Calculated properties

Calculations on the neutral point defect Hᵢ in Ba₂Ti₅O₉ [P4/mmm] (32-site supercell) with DFT-r2SCAN yield an electronic DOS in a window of about ±0.4 eV centered on the Fermi energy of 0.312 states/eV per atom.
Calculations on Zr2PtAu3 [P4mm] with DFT-r2SCAN yield an electronic DOS in a window of about ±0.4 eV centered on the Fermi energy of 0.373 states/eV per atom.
Calculations on a neutral Al-on-Rh antisite in Mg2RhAl3 [P63/mmc] (36-atom cell) with LAK yield an electronic DOS in a window of about ±0.4 eV centered on the Fermi energy of 0.312 states/eV per atom.
With DFT-r2SCAN, we obtain for the neutral point defect V_{Pt} (site 1 of 2) in K₃Pt₂O₄ [Cmcm] (36-site supercell) an electronic DOS in a window of about ±0.4 eV centered on the Fermi energy of 0.576 states/eV per atom.